First-principles data

1. gaseous CoCl, name: cobalt monochloride: B2GP-PLYP-D3(BJ)//ωB97X-D3(BJ) (remark: not checked against measurements; spin-contaminated; an electronic state is unsure; not a one-electron transition, so may not be a spectrum's first strong band) vertical ionization potential 8.27 eV
2. CH3CHNHCH3 adsorbed on Ir(111): rev-vdW-DF2 nearest surface Ir distance from adsorbate C 2.12 angstrom, nearest surface Ir distance from adsorbate N 2.14 angstrom, d_C–C of the adsorbed species 1.52 angstrom, maximum C-N bond length within the adsorbate 1.50 angstrom
3. O vacancy binding two H atoms in a-InGaZnO4: HISS (remark: a learned potential made the glass; not checked against measurements) σ over sites of the H insertion energy per atom, from H2 gas into the vacancy, empty charge state 0, filled charge state 0, E_F = CBM 0.19 eV, σ over sites of the H insertion energy per atom, from H2 gas into the vacancy, empty charge state +2, filled charge state 0, E_F = CBM 0.24 eV
4. α-cristobalite SiO2(101) with a single-silanol density of 4.9 nm⁻², reaction O-H* + SiH3(NiPr2) → O-SiH2(NiPr2)* + H2 (first ligand exchange), calculated in a cell of 1.63 square nanometers: rev-vdW-DF2//r2SCAN+rVV10 (remark: r2SCAN+rVV10 missed its lab check on barriers) ΔE‡ relative to the adsorbed reactants 1.52 eV, E_TS relative to the separated reactants 0.72 eV, reverse energy barrier from the product state before desorption 2.24 eV, overall barrier height including desorption, max(E_j − E_i) over all states i and later states j 1.52 eV
5. CoI2* on Co/Si-terminated CoSi(100): r2SCAN+rVV10//rev-vdW-DF2 (remark: the same calculation in rev-vdW-DF2 missed its lab check on binding energies; the slab's lower magnetic state isn't used) free energy of adsorption with harmonic vibrational contributions at 200 °C and 10 Pa -2.58 eV, free energy of adsorption with harmonic vibrational contributions at 300 °C and 10 Pa -2.29 eV, free energy of adsorption with harmonic vibrational contributions at 400 °C and 10 Pa -2.01 eV
6. pair of neutral He and Mg atoms in vacuum, lowest electronic state found, head-on collision, vs. center-of-mass energy: scalar-relativistic CCSD(T) (remark: not checked against measurements) distance of closest approach at 1000 eV 0.1528 angstrom, distance of closest approach at 3000 eV 0.0742 angstrom
7. 3C-carborundum in #216, W_{C} defect, net charge +4, off-centre W in the optimised geometry, akin to an interstitial with an adjacent vacancy: r2SCAN + T-matrix (remark: not checked against measurements; the defect's scattering is probably a little low; a weak resonance can come from the cell's size) phonon-scattering resonance frequency f_res 2.8 THz
8. diamond (carbon), Be_{C} defect, net charge -2 e: DFT (r2SCAN) on-site IFC of Be (isotropic) 31.7 eV/Å²